| compound | symmetry | functional | result |
|---|---|---|---|
| TiCo2Be | Fm-3m | DFT-PBE | formation energy -0.44 eV per atom |
| L12 ScAl3 | - | PET-OMat-S (machine-learned potential) | volume 17.3 Å³ per atom |
| GaFe3O6 | R3, No. 146 | PET-OMat-S (machine-learned potential) | transverse speed of sound in a polycrystal 3.968 km/s; elastic Debye temperature 603.6 K |
| ordered Al0.5Ga0.5P | P-4m2, No. 115 | revPBE | volume 21.5 Å³ per atom |